DFT results

Task: estimate the HSE06 result for CaZnOS (space group P63mc).
Answer: phonon thermal conductivity in the direction of highest conductivity at 300 K from HSE06 Boltzmann transport calculations 7.14 W/mK

Task: estimate the HSE06 result for Rb2Pb4O7 (space group P-1) (temperature: 300).
Answer: phonon thermal conductivity in the direction of highest conductivity at 300 K from HSE06 Boltzmann transport calculations 2.89 W/mK, average lattice thermal conductivity without isotope scattering at 300 K from the Boltzmann transport equation using HSE06 1.59 W/mK, four-phonon scattering fraction for heat-carrying phonons at 300 K (BTE, HSE06) 9.3 %, κ-weighted median phonon MFP (HSE06, BTE, 300 K) 21.4 nm, BTE-calculated a-axis lattice thermal conductivity κL at T = 300 K at the HSE06 level 2.89 W/mK and phononic thermal conductivity κph parallel to the crystallographic b axis at 300 K from the BTE at the HSE06 level 0.94 W/mK

Q: What does HSE06 give for SnSr6O8 (space group Fm-3m)?
A: The phonon thermal conductivity in the direction of highest conductivity at 300 K from HSE06 Boltzmann transport calculations is 5.04 W/mK.

Q: What does HSE06 give for Mn3Ni2O8 (space group C2/m) (temperature: 300) (remark: without scattering by spins)?
A: The phonon thermal conductivity in the direction of highest conductivity at 300 K from HSE06 Boltzmann transport calculations is 31.57 W/mK, the average lattice thermal conductivity without isotope scattering at 300 K from the Boltzmann transport equation using HSE06 is 26.08 W/mK, the BTE-calculated a-axis lattice thermal conductivity κL at T = 300 K at the HSE06 level is 16.28 W/mK, the phononic thermal conductivity κph parallel to the crystallographic b axis at 300 K from the BTE at the HSE06 level is 29.48 W/mK and the κL along c at 300 K (HSE06, phonon BTE) is 30.93 W/mK.

Task: estimate the HSE06 result for zinc-blende cadmium selenide (temperature: 300).
Answer: phonon thermal conductivity in the direction of highest conductivity at 300 K from HSE06 Boltzmann transport calculations 10.28 W/mK, average lattice thermal conductivity without isotope scattering at 300 K from the Boltzmann transport equation using HSE06 10.58 W/mK, four-phonon scattering fraction for heat-carrying phonons at 300 K (BTE, HSE06) 31.0 %, κ-weighted median phonon MFP (HSE06, BTE, 300 K) 253.1 nm, BTE-calculated a-axis lattice thermal conductivity κL at T = 300 K at the HSE06 level 10.28 W/mK and phononic thermal conductivity κph parallel to the crystallographic b axis at 300 K from the BTE at the HSE06 level 10.28 W/mK
In the lab, CdSe (hexagonal, point group 6mm, P63mc) shows a thermal conductivity of 6.2 W/(m K) (single crystal, in the basal plane, 293 K).

Task: estimate the HSE06 result for PdV2O6 (space group C2/c).
Answer: phonon thermal conductivity in the direction of highest conductivity at 300 K from HSE06 Boltzmann transport calculations 6.15 W/mK

Task: estimate the HSE06 result for V4MgCu3O14 (space group P1) (temperature: 300) (remark: without scattering by spins).
Answer: phonon thermal conductivity in the direction of highest conductivity at 300 K from HSE06 Boltzmann transport calculations 2.52 W/mK, average lattice thermal conductivity without isotope scattering at 300 K from the Boltzmann transport equation using HSE06 2.01 W/mK, BTE-calculated a-axis lattice thermal conductivity κL at T = 300 K at the HSE06 level 1.97 W/mK, phononic thermal conductivity κph parallel to the crystallographic b axis at 300 K from the BTE at the HSE06 level 1.83 W/mK and κL along c at 300 K (HSE06, phonon BTE) 2.51 W/mK

Q: What does HSE06 give for rutile germanium dioxide (space group P42/mnm)?
A: The phonon thermal conductivity in the direction of highest conductivity at 300 K from HSE06 Boltzmann transport calculations is 62.70 W/mK.

Q: What does HSE06+D3 give for α-tin monoxide (space group P4/nmm) (temperature: 300) (remark: without scattering by electrons)?
A: The phonon thermal conductivity in the direction of highest conductivity at 300 K from HSE06 Boltzmann transport calculations is 11.76 W/mK, the average lattice thermal conductivity without isotope scattering at 300 K from the Boltzmann transport equation using HSE06 is 9.58 W/mK, the BTE-calculated a-axis lattice thermal conductivity κL at T = 300 K at the HSE06 level is 11.76 W/mK, the phononic thermal conductivity κph parallel to the crystallographic b axis at 300 K from the BTE at the HSE06 level is 11.76 W/mK and the κL along c at 300 K (HSE06, phonon BTE) is 4.85 W/mK.

Q: What does HSE06 give for chalcopyrite CdGeAs2 (space group I-42d) (temperature: 300) (remark: k-mesh untested)?
A: The phonon thermal conductivity in the direction of highest conductivity at 300 K from HSE06 Boltzmann transport calculations is 8.01 W/mK, the average lattice thermal conductivity without isotope scattering at 300 K from the Boltzmann transport equation using HSE06 is 8.02 W/mK, the BTE-calculated a-axis lattice thermal conductivity κL at T = 300 K at the HSE06 level is 7.88 W/mK, the phononic thermal conductivity κph parallel to the crystallographic b axis at 300 K from the BTE at the HSE06 level is 7.88 W/mK and the κL along c at 300 K (HSE06, phonon BTE) is 8.01 W/mK.
In experiments on it, the thermal conductivity is 4.18 W/(m K) (single crystal, in the basal plane) and the thermal conductivity is 4.2 W/(m K) (298 K).

Q: What does HSE06 give for ScY2N3 (space group P-3m1)?
A: The phonon thermal conductivity in the direction of highest conductivity at 300 K from HSE06 Boltzmann transport calculations is 12.73 W/mK and the HSE06 lattice thermal conductivity for 50 nm grains normalized to the bulk value at 300 K is 62.2 %.

Q: What does HSE06 give for ZnSe (space group P63mc)?
A: The phonon thermal conductivity in the direction of highest conductivity at 300 K from HSE06 Boltzmann transport calculations is 15.55 W/mK.

Q: What does HSE06 give for K2NiF4-type barium orthostannate?
A: The phonon thermal conductivity in the direction of highest conductivity at 300 K from HSE06 Boltzmann transport calculations is 5.83 W/mK.

Q: What does HSE06+D3 give for Ge3As2P (space group C2/m) (temperature: 300)?
A: The phonon thermal conductivity in the direction of highest conductivity at 300 K from HSE06 Boltzmann transport calculations is 28.41 W/mK, the average lattice thermal conductivity without isotope scattering at 300 K from the Boltzmann transport equation using HSE06 is 16.44 W/mK, the four-phonon scattering fraction for heat-carrying phonons at 300 K (BTE, HSE06) is 5.1 %, the κ-weighted median phonon MFP (HSE06, BTE, 300 K) is 79.1 nm, the BTE-calculated a-axis lattice thermal conductivity κL at T = 300 K at the HSE06 level is 7.16 W/mK and the phononic thermal conductivity κph parallel to the crystallographic b axis at 300 K from the BTE at the HSE06 level is 28.41 W/mK.

Q: What does HSE06 give for ordered ZnSn0.5Ge0.5P2 (space group I-4)?
A: The phonon thermal conductivity in the direction of highest conductivity at 300 K from HSE06 Boltzmann transport calculations is 33.08 W/mK.

Q: What does HSE06 give for wolframite-type scandium tantalate (space group P2/c)?
A: The phonon thermal conductivity in the direction of highest conductivity at 300 K from HSE06 Boltzmann transport calculations is 12.08 W/mK.

Task: estimate the HSE06 result for lithium yttrium tungstate (LiYW2O8) (space group P2/c).
Answer: phonon thermal conductivity in the direction of highest conductivity at 300 K from HSE06 Boltzmann transport calculations 2.95 W/mK

Task: estimate the HSE06 result for chalcopyrite cadmium silicon arsenide (temperature: 300).
Answer: phonon thermal conductivity in the direction of highest conductivity at 300 K from HSE06 Boltzmann transport calculations 8.74 W/mK, average lattice thermal conductivity without isotope scattering at 300 K from the Boltzmann transport equation using HSE06 8.56 W/mK, four-phonon scattering fraction for heat-carrying phonons at 300 K (BTE, HSE06) 13.0 %, κ-weighted median phonon MFP (HSE06, BTE, 300 K) 267.8 nm, BTE-calculated a-axis lattice thermal conductivity κL at T = 300 K at the HSE06 level 8.74 W/mK and phononic thermal conductivity κph parallel to the crystallographic b axis at 300 K from the BTE at the HSE06 level 8.74 W/mK

Q: What does HSE06 give for MoAlO3 (space group C2/c) (temperature: 300) (remark: without scattering by spins)?
A: The phonon thermal conductivity in the direction of highest conductivity at 300 K from HSE06 Boltzmann transport calculations is 18.80 W/mK, the average lattice thermal conductivity without isotope scattering at 300 K from the Boltzmann transport equation using HSE06 is 17.97 W/mK, the BTE-calculated a-axis lattice thermal conductivity κL at T = 300 K at the HSE06 level is 18.80 W/mK, the phononic thermal conductivity κph parallel to the crystallographic b axis at 300 K from the BTE at the HSE06 level is 15.96 W/mK and the κL along c at 300 K (HSE06, phonon BTE) is 17.95 W/mK.

Q: What does HSE06+D3 give for tin(IV) selenate (Sn(SeO4)2) (space group C2/c) (temperature: 300)?
A: The phonon thermal conductivity in the direction of highest conductivity at 300 K from HSE06 Boltzmann transport calculations is 3.67 W/mK, the average lattice thermal conductivity without isotope scattering at 300 K from the Boltzmann transport equation using HSE06 is 1.82 W/mK, the four-phonon scattering fraction for heat-carrying phonons at 300 K (BTE, HSE06) is 22.0 %, the κ-weighted median phonon MFP (HSE06, BTE, 300 K) is 15.7 nm, the BTE-calculated a-axis lattice thermal conductivity κL at T = 300 K at the HSE06 level is 2.03 W/mK and the phononic thermal conductivity κph parallel to the crystallographic b axis at 300 K from the BTE at the HSE06 level is 1.08 W/mK.

Task: estimate the HSE06 result for zinc-blende BePo (space group F-43m) (temperature: 300).
Answer: phonon thermal conductivity in the direction of highest conductivity at 300 K from HSE06 Boltzmann transport calculations 57.24 W/mK, average lattice thermal conductivity without isotope scattering at 300 K from the Boltzmann transport equation using HSE06 57.24 W/mK, four-phonon scattering fraction for heat-carrying phonons at 300 K (BTE, HSE06) 14.0 %, κ-weighted median phonon MFP (HSE06, BTE, 300 K) 175.0 nm, BTE-calculated a-axis lattice thermal conductivity κL at T = 300 K at the HSE06 level 57.24 W/mK and phononic thermal conductivity κph parallel to the crystallographic b axis at 300 K from the BTE at the HSE06 level 57.24 W/mK

Q: What does HSE06 give for TiMg6O8 (space group Fm-3m) (temperature: 300)?
A: The phonon thermal conductivity in the direction of highest conductivity at 300 K from HSE06 Boltzmann transport calculations is 11.57 W/mK, the average lattice thermal conductivity without isotope scattering at 300 K from the Boltzmann transport equation using HSE06 is 11.82 W/mK, the four-phonon scattering fraction for heat-carrying phonons at 300 K (BTE, HSE06) is 4.4 %, the κ-weighted median phonon MFP (HSE06, BTE, 300 K) is 40.8 nm, the BTE-calculated a-axis lattice thermal conductivity κL at T = 300 K at the HSE06 level is 11.57 W/mK and the phononic thermal conductivity κph parallel to the crystallographic b axis at 300 K from the BTE at the HSE06 level is 11.57 W/mK.

Task: estimate the HSE06 result for rock-salt magnesium sulfide (space group Fm-3m) (temperature: 300).
Answer: phonon thermal conductivity in the direction of highest conductivity at 300 K from HSE06 Boltzmann transport calculations 15.70 W/mK, average lattice thermal conductivity without isotope scattering at 300 K from the Boltzmann transport equation using HSE06 16.42 W/mK, four-phonon scattering fraction for heat-carrying phonons at 300 K (BTE, HSE06) 21.0 %, κ-weighted median phonon MFP (HSE06, BTE, 300 K) 16.8 nm, BTE-calculated a-axis lattice thermal conductivity κL at T = 300 K at the HSE06 level 15.70 W/mK and phononic thermal conductivity κph parallel to the crystallographic b axis at 300 K from the BTE at the HSE06 level 15.70 W/mK

Task: estimate the HSE06 result for ordered Mg0.2Zn0.8Se (space group I-4) (temperature: 300, grain: 20).
Answer: phonon thermal conductivity in the direction of highest conductivity at 300 K from HSE06 Boltzmann transport calculations 12.90 W/mK, average lattice thermal conductivity without isotope scattering at 300 K from the Boltzmann transport equation using HSE06 13.16 W/mK, four-phonon scattering fraction for heat-carrying phonons at 300 K (BTE, HSE06) 12.6 %, κ-weighted median phonon MFP (HSE06, BTE, 300 K) 189.1 nm, BTE-calculated a-axis lattice thermal conductivity κL at T = 300 K at the HSE06 level 12.90 W/mK and phononic thermal conductivity κph parallel to the crystallographic b axis at 300 K from the BTE at the HSE06 level 12.90 W/mK

Q: What does HSE06+D3 give for BiSbTe3 (space group R3m) (temperature: 300)?
A: The phonon thermal conductivity in the direction of highest conductivity at 300 K from HSE06 Boltzmann transport calculations is 2.18 W/mK, the average lattice thermal conductivity without isotope scattering at 300 K from the Boltzmann transport equation using HSE06 is 1.88 W/mK, the four-phonon scattering fraction for heat-carrying phonons at 300 K (BTE, HSE06) is 7.9 %, the κ-weighted median phonon MFP (HSE06, BTE, 300 K) is 17.4 nm, the BTE-calculated a-axis lattice thermal conductivity κL at T = 300 K at the HSE06 level is 2.18 W/mK and the phononic thermal conductivity κph parallel to the crystallographic b axis at 300 K from the BTE at the HSE06 level is 2.18 W/mK.
When BiSbTe3 (R-3m) is measured, the thermal conductivity is 0.6 W/(m K) (single crystal, in the basal plane, 298 K, lattice part, p-type).

Q: What does HSE06 give for ordered Mg0.25Cd0.75Se (space group I-42m) (temperature: 300)?
A: The phonon thermal conductivity in the direction of highest conductivity at 300 K from HSE06 Boltzmann transport calculations is 6.00 W/mK, the average lattice thermal conductivity without isotope scattering at 300 K from the Boltzmann transport equation using HSE06 is 6.08 W/mK, the four-phonon scattering fraction for heat-carrying phonons at 300 K (BTE, HSE06) is 17.0 %, the κ-weighted median phonon MFP (HSE06, BTE, 300 K) is 186.6 nm, the BTE-calculated a-axis lattice thermal conductivity κL at T = 300 K at the HSE06 level is 6.00 W/mK and the phononic thermal conductivity κph parallel to the crystallographic b axis at 300 K from the BTE at the HSE06 level is 6.00 W/mK.

Task: estimate the HSE06 result for Er2Te4O11 (space group C2/c) (temperature: 300).
Answer: phonon thermal conductivity in the direction of highest conductivity at 300 K from HSE06 Boltzmann transport calculations 2.82 W/mK, average lattice thermal conductivity without isotope scattering at 300 K from the Boltzmann transport equation using HSE06 1.93 W/mK, four-phonon scattering fraction for heat-carrying phonons at 300 K (BTE, HSE06) 9.8 %, κ-weighted median phonon MFP (HSE06, BTE, 300 K) 22.2 nm, BTE-calculated a-axis lattice thermal conductivity κL at T = 300 K at the HSE06 level 2.44 W/mK and phononic thermal conductivity κph parallel to the crystallographic b axis at 300 K from the BTE at the HSE06 level 2.02 W/mK